DFT results

Q: What does DD-r²SCAN give for Ag at the Zr position in monoclinic ZrO2 (net spin 1 μB at charge -2 and 0 μB at charge -3) (remark: the host also self-traps holes; such barriers missed their lab check, and real ones can be far lower)?
A: The Marcus-theory energy barrier to hole capture, initial charge -3 is 0.80 eV.